{"compound": "NbWCN", "space_group": "Pm", "method": "PBEsol", "mean bond length between the Nb site and its 6 nearest neighbours [Å]": 2.229}
{"compound": "CN3NbTa3", "space_group": "Pm", "method": "PBEsol", "mean bond length between the Nb site and its 6 nearest neighbours [Å]": 2.235}
{"compound": "TaNbMoP3", "space_group": "Cm", "method": "r2SCAN", "mean bond length between the Nb site and its 6 nearest neighbours [Å]": 2.519}